{"formula": "rhombohedral Ge3Si3N8", "sg": "R3", "xc": "SevenNet-l3i5 (machine-learned potential)", "C44 [GPa]": 103.6, "polycrystalline Poisson's ratio ν (Hill average)": 0.265, "empirically predicted hardness HV [GPa]": 17.86, "longitudinal sound speed in the polycrystalline material [km/s]": 8.950, "isotropic aggregate VS [km/s]": 5.064, "Debye characteristic temperature from elastic data [K]": 762.0}
{"formula": "rhombohedral ZnSiN2 (zinc silicon nitride)", "sg": "R3m", "xc": "PET-OMAD-S (machine-learned potential)", "C44 [GPa]": 74.80, "polycrystalline Poisson's ratio ν (Hill average)": 0.284, "longitudinal sound speed in the polycrystalline material [km/s]": 7.934, "isotropic aggregate VS [km/s]": 4.355, "Debye characteristic temperature from elastic data [K]": 660.8}
{"formula": "trigonal Sc2AlN3", "sg": "P-3m1", "xc": "SevenNet-l3i5 (machine-learned potential)", "C44 [GPa]": 104.1, "polycrystalline Poisson's ratio ν (Hill average)": 0.282, "longitudinal sound speed in the polycrystalline material [km/s]": 9.031, "isotropic aggregate VS [km/s]": 4.980, "Debye characteristic temperature from elastic data [K]": 755.7}
{"formula": "tetragonal Pb4Ga", "sg": "I4/mmm", "xc": "PET-MAD-S 1.6 (machine-learned potential)", "C44 [GPa]": 9.53}